According to r2SCAN with HSE06 band edges, S vacancy in HgZnS2 (space group P-4m2) (remark: further charges may be stable) has a transition level ε(2+/0) measured from the VBM of 0.67 eV and a transition level ε(2+/0) measured down from the CBM of 0.86 eV.

At the r2SCAN+rVV10 with HSE06 band edges level, a substitutional nitrogen impurity at the tellurium site in ordered Cd0.2Zn0.8Te0.8Se0.2 (space group Imm2, No. 44) (Wyckoff 4d, x = 0, y = 0.3, z = 0.28, most favourable chemical potentials for this defect) shows a ΔEf(q = 0) with the Fermi energy at the VBM of 2.79 eV and a ΔEf(q = -1) with the Fermi energy at the VBM of 2.84 eV.

At the r²SCAN level, the (010) surface of α-PbO2 (space group Pbcn) (ending in 2 O over Pb) shows an out-of-plane displacement of outer oxygen atoms (positive away from the slab centre) of 0.03 angstrom.

At the r2SCAN with HSE06 band edges level, a substitutional lithium impurity at the zinc site in ordered Mg0.75Zn0.25O (space group P-43m, No. 215) (in the growth limit that most favours this defect) (remark: further charges may be stable) shows an E_form (EF at midgap) of 1.13 eV.

At the HSE level, a sulfur monovacancy in K3PaSn2S6 (space group C2/m, No. 12) (Wyckoff position 4i (0.26, 0, 0.71)) shows a transition level ε(2+/+) measured from the VBM of 0.88 eV and a transition level ε(2+/+) measured down from the CBM of 1.18 eV.

At the r2SCAN+rVV10 level, SiAs2 (space group Pbam, No. 55) shows a layer height h from lowest to highest nucleus of 5.95 angstrom, a center-to-center distance between adjacent layers in the bulk of 7.52 angstrom and a closest interlayer contact distance of 3.46 angstrom.

According to r²SCAN, a random solid solution of Cr0.5Fe0.5B4 (space group Pnnm, No. 58) has an average nearest-neighbor distance d(Cr–B) of 2.15 angstrom and an average nearest-neighbor distance d(Fe–B) of 2.15 angstrom.

According to r2SCAN+rVV10 with HSE06 band edges, interstitial Fe in zinc-blende GaSb (space group F-43m) (remark: further charges may be stable) has a luminescence band width at 300 K for capture of a hole by the defect with charge 0 of 0.20 eV.

According to r²SCAN, the (100) surface of RuSb (space group Pnma, No. 62) (terminated by half a layer of Sb, with 2 Ru beneath) has an electron work function of 4.56 eV.

According to r²SCAN, the (0001) surface of Zr6SnBi2 (space group P-62m) (ending in Zr3Sn over Zr3Bi2 and, on the other side, ending in Zr3Bi2 over Zr3Sn) has an average surface energy of the two slab faces of 1.55 J/m^2 and an average of the principal surface stresses (mean of both faces, tension positive) of 1.3 N/m.

At the HSE level, migration of the zinc interstitial in SiO2 (α-quartz, neutral) (remark: this method missed its lab check) shows a migration energy along the [0 0 1] direction of 0.08 eV.

According to r²SCAN, a self-trapped electron in Zn4SeS3 (space group P-43m) (remark: no self-trapped carrier was found) has a stabilisation energy of the self-trapped state of 0.00 eV.

According to r²SCAN, the (001) surface of Gd2Ir3Al9 (space group Cmcm, No. 63) (Gd2Al3-terminated, with 2 Al beneath and, on the other side, terminated by 2 Al, with Al beneath) has an average surface energy of the two slab faces of 1.77 J/m^2 and an average of the principal surface stresses (mean of both faces, tension positive) of 1.7 N/m.

At the r²SCAN level, a random solid solution of Ti2.5V2.5Te4 (space group I4/m, No. 87) shows an E_mix of 40.6 meV per atom, an interaction parameter Ω of 0.293 eV per shared site, a density of 6.17 g/cm^3 and a V/V_Vegard − 1 of 0.3 %.

According to r2SCAN+rVV10, the (100) surface of MnSn4Te5 (space group I4, No. 79) (Te-terminated, with Sn beneath, from the bulk band edges) has an IP of 4.18 eV.

At the HSE level, the (10-1) surface of CaBiCuSe3 (space group P21/m, No. 11) (Ca-terminated, with Se beneath, from the bulk band edges) shows an E_vac − E_CBM of 2.35 eV.